Computed values

[hybrid DFT (HSE06)] Y2Pd2In (P4/mbm), (100) surface, 15.3 Å film (remark: doubtful): N(E) within ~0.2 eV of EF = 0.468 states/eV per atom
[DFT (r2SCAN)] Co₂Ni₈Zn(100) surface (C2/m, no. 12), 18.2 Å film: N(E) within ~0.2 eV of EF = 0.884 states/eV per atom, spin polarisation near the Fermi level = -63.66 %, maximum spin magnetic moment on a single atom = 2.184 Bohr magnetons
[DFT (LDA)] UNi₂As₂(100) surface (P4/nmm, no. 129), 8.3 Å film: net magnetization = 0.39 μ_B/atom
[DFT (r2SCAN)] Ba₂Ta₂O₇ (Cmcm, no. 63), K(Ba) defect (12-fold site), 1 in 8: substitution energy = 4.80 eV
[TPSSh] CsAsH₂ (Cm, no. 8), V(As)× defect, 48-atom cell (remark: doubtful): total spin magnetic moment of the cell = 1 Bohr magnetons
[DFT (r2SCAN)] Y₃Ag₂Al(110) surface (P4/mmm, no. 123), 10.1 Å film: E_surf = 1.14 J/m²
[LDA+SOC] Rb(001) surface (I4/mmm, no. 139), 21.3 Å film: workfunction = 2.26 eV [experimental value: Rb (phase not stated): work function = 2.16 eV (polycrystal, averaged literature data)]
[vdW-DF2] CaPdIn₂(001) surface (Cmcm, no. 63), 11.6 Å film (remark: doubtful: it includes the strain energy of another functional's geometry): E_surf = 0.62 J/m²
[hybrid DFT (HSE06)] Ni5Sn3 (Cmmm): N(E) within ~0.4 eV of EF = 0.338 states/eV per atom
[DFT (r2SCAN)] Mn₄FeNi₃Ge₄ (Imm2, no. 44): calculated VBM–CBM gap = 0.00 eV
[DFT (PBEsol)] Ta₃Nb₂Te₄ (Cm, no. 8): bulk modulus B0 = 103 GPa
[SevenNet-l3i5+D3(BJ) (machine-learned potential)] Sc5In2GaN8 (Cm), neutral N vacancy (site 6 of 8), 32-atom cell, from the pure elements: formation energy = 2.55 eV
[hybrid DFT (HSE06)] FrAt (Pm3̄m, no. 221): E_f = -1.73 eV atom⁻¹
[PET-OMAD-S (machine-learned potential)] ordered ZnS₀.₆₂₅Te₀.₃₇₅ (Cm, no. 8): bulk modulus B0 = 62 GPa
[hybrid DFT (HSE06)] RbMnAs (P4/nmm), neutral Mn-on-As antisite, 24-atom cell, from the pure elements (remark: doubtful: it includes the strain energy of another functional's geometry): formation energy = 6.03 eV
[MACE-MPA-0 (machine-learned potential)] CdSbAsO₅ (P1̄, no. 2): Debye temperature (elastic) = 285.9 K